First-principles data

When the (111) surface of Pt4AuInP (space group P4/mmm) is calculated with r²SCAN, the work function is 4.92 eV.